Li2H6SO3 [Amm2] by r2SCAN+D3(BJ) (remark: doubtful: the cell and its end members may not have kept one structure) -> ΔH_mix relative to LiH3O2 (C2/m) and LiH3S2 (C2/m) 9.101 meV atom⁻¹
LiH3SO [C2/m] by rVV10 (remark: doubtful: the cell and its end members may not have kept one structure) -> ΔH_mix relative to LiH3O2 (C2/m) and LiH3S2 (C2/m) 70.79 meV atom⁻¹